O-site vacancy in amorphous quaternary In–Ga–Zn–O, In:Ga:Zn = 3:1:1 by r²SCAN + transition-state theory (remark: a learned potential made the glass; not checked against measurements) -> standard deviation over samples of Ea for defect diffusion, charge state +2, T from 100 to 400 °C 0.19 eV